First-principles data

According to DFT (PBEsol), Y2Ir4GeSi3 [P-4m2, No. 115] has a DOS within ~0.4 eV of E_F of 0.465 states/eV per atom.
According to PET-MAD-S 1.6 (machine-learned potential), the (100) Li2BaSiTe4 surface [I-42m, No. 121] (3.7 Å thick film) has a γ_surf of 0.34 J/m2.
At the DFT (r2SCAN) level, V2Mo2C3 [C2/m] shows a lattice parameter along the a axis of 9.765 angstrom, a lattice parameter b of 2.976 angstrom, a c lattice constant of 5.179 angstrom, a density of 7.373 g/cc, a mean nearest-neighbour distance of 2.043 angstrom and a lattice angle β of the conventional cell of 99.14 °.
According to r2SCAN+D3(BJ), TaTi2SiC4 [P3m1, No. 156] has a volume of 12.6 Å^3/atom.